Compound  System  Functional  Sulfur Bader net charge at a total defect charge of +3 [e]
rhombohedral aluminum trifluoride  point defect S_F  r2SCAN meta-GGA  1.31